According to hybrid DFT (HSE06), Se on O's site in monoclinic HfO2 (P21/c) (charge -1, spin 1/2, on the O site with 3 Hf at a mean 2.08 Å, about C1 symmetry, nucleus: Hf with 7 O at 2.05 to 2.24 Å, 3.48 Å from the atom with the most spin) (remark: hardly checked against measurements for such a metal; the orbital term is left out, and may be large; the isotropic part lacks core polarization) has a ¹⁷⁷Hf Fermi contact hyperfine interaction of 8.05 MHz and an axial part (A∥ − A<sub>iso</sub>)/2 of the ¹⁷⁷Hf hyperfine tensor of -0.33 MHz. According to DD-PBE0 on HSE06 geometries, Hf replacing Y neighboring F replacing O in cubic Y<sub>2</sub>O<sub>3</sub> (Ia-3, cubic) (charge -2, spin 1, on the Y site with 6 O at a mean 2.28 Å, about C1 symmetry, nucleus: Hf with 5 O at 2.09 to 2.24 Å, part of the defect, 3.72 Å from the atom with the most spin) (remark: hardly checked against measurements for such a metal; the isotropic part lacks core polarization) has a ¹⁷⁷Hf Fermi contact hyperfine interaction of -8.96 MHz and an axial part (A∥ − A<sub>iso</sub>)/2 of the ¹⁷⁷Hf hyperfine tensor of 4.15 MHz. At the PBEsol on HSE06 geometries level, an O vacancy neighboring B replacing Si in HfSiO<sub>4</sub> (I4<sub>1</sub>/amd, tetragonal) (charge +2, spin 1/2, about Cs symmetry, nucleus: Hf with 8 O at 2.10 to 2.26 Å, 4.15 Å from the atom with the most spin, mean of 2 alike) (remark: the isotropic part lacks core polarization) shows a ¹⁷⁷Hf Fermi contact hyperfine interaction of -1.97 MHz and an axial part (A∥ − A<sub>iso</sub>)/2 of the ¹⁷⁷Hf hyperfine tensor of 0.12 MHz. According to hybrid DFT (HSE06), Y replacing Zr neighboring Al replacing Hf in ordered Hf<sub>0.5</sub>Zr<sub>0.5</sub>O<sub>2</sub> (Pc, monoclinic) (polar orthorhombic phase, Hf and Zr in alternate (001) planes, charge -1, spin 1/2, about C1 symmetry, nucleus: Hf with 7 O at 2.03 to 2.28 Å, 4.63 Å from the atom with the most spin) (remark: this charge is never the stable one; the isotropic part lacks core polarization) has a ¹⁷⁷Hf Fermi contact hyperfine interaction of 3.19 MHz and an axial part (A∥ − A<sub>iso</sub>)/2 of the ¹⁷⁷Hf hyperfine tensor of 0.70 MHz.